compound, space group, system, functional, remark, result
monoclinic ZrO2, "P21/c, monoclinic", "V_Zr–Cl_O complex, defect charge -1, O site with CN = 3, host d(O–Zr) = 2.05–2.16 Å", r²SCAN, "such values missed their lab check, which had only other elements", "Zr 3d initial-state CLS (binding-energy scale, perfect-crystal reference) of one atom at a distance of 2.7 Å from the defect centre -0.23 eV; Zr 3d initial-state CLS (binding-energy scale, perfect-crystal reference) of one atom at a distance of 3.2 Å from the defect centre 0.13 eV; Zr 3d initial-state CLS (binding-energy scale, perfect-crystal reference) of one atom at a distance of 4.0 Å from the defect centre -0.51 eV"
ordered Hf0.5Zr0.5O2, "Pc, monoclinic", "La_Hf–F_O complex, polar orthorhombic, layer-by-layer Hf/Zr ordering on (001), defect charge -2, O site (nearest neighbors: 2 Zr at 2.04–2.16 Å, 1 Hf at 2.13 Å)", r²SCAN, "such values missed their lab check, which had only other elements", "Zr 3d initial-state CLS (binding-energy scale, perfect-crystal reference) of one atom at a distance of 2.7 Å from the defect centre -0.13 eV; Zr 3d initial-state CLS (binding-energy scale, perfect-crystal reference) of one atom at a distance of 2.8 Å from the defect centre -1.04 eV; Zr 3d initial-state CLS (binding-energy scale, perfect-crystal reference) of one atom at a distance of 4.4 Å from the defect centre -0.49 eV; Hf 4f initial-state CLS (binding-energy scale, perfect-crystal reference) of one atom at a distance of 5.3 Å from the defect centre -0.70 eV; Zr 3d initial-state CLS (binding-energy scale, perfect-crystal reference) of one atom at a distance of 5.6 Å from the defect centre -0.61 eV"